crystal	case	theory	remark	result
freestanding HfO2 membrane with (111) faces and 5 cation layers, derived from the polar oIII polymorph (Pca2_1)	polar axis ∥ c, 1×2 cell (90 Å²), F⁻ added on the (+) face and O→F substitution on the (−) face, 1 each per cell	r2SCAN+rVV10	not checked against measurements	energy of the crystal that it was cut from relative to the bulk monoclinic (P21/c) phase 44.8 meV per cation; vacuum level at the polarization's positive face minus that at its negative face -0.71 eV; change in ionisation energy from the bare film (from the bulk band edge, mean of both faces) 0.17 eV
freestanding Hf0.5Zr0.5O2 membrane with (111) faces and 5 cation layers, derived from the polar oIII polymorph (Pca2_1)	c-axis polarization, Hf and Zr occupying alternate planes, 1×2 lateral cell, adsorbed F⁻ on the positive face and F on O sites on the negative face, each at a coverage of 3 per 91 Å²	PBEsol on r2SCAN+rVV10 geometries	not checked against measurements	energy of the crystal that it was cut from relative to the bulk monoclinic (P21/c) phase 55.2 meV per cation; vacuum level at the polarization's positive face minus that at its negative face 0.53 eV
freestanding ZrO2 membrane with (111) faces and 3 cation layers, derived from the polar oIII polymorph (Pca2_1)	polar c axis, 4 O replaced with F (2 F per O) on each face of a 46 Å² surface cell	HSE06 on r2SCAN+rVV10 geometries	not checked against measurements	energy of the crystal that it was cut from relative to the bulk monoclinic (P21/c) phase 62.7 meV per cation